At the LDA (VWN) level, beta-PdCu (remark: doubtful) shows a density of states N(E) averaged over approximately EF ± 0.2 eV of 0.697 states/eV per atom.

At the PBE level, rhombohedral YIn2GaO6 (yttrium indium gallium oxide) (R3) (fixed BiIn2GaO6 cell) shows a computed electronic band gap of 1.81 eV.

At the PET-MAD-S 1.6 (machine-learned potential) level, cubic Sc3PbC (scandium lead carbide) (Pm-3m) (ε_biax = +1.5% in the (001) plane) shows a strain-induced change in total energy of 5.641 meV atom⁻¹ and an average in-plane stress (tensile positive) of 3.050 GPa.

At the GW (G0W0@PBE) level, orthorhombic CdHgPBr (Pmm2) (P = 8 GPa) shows a computed smallest valence-to-conduction band gap at the same k-point of 2.357 eV.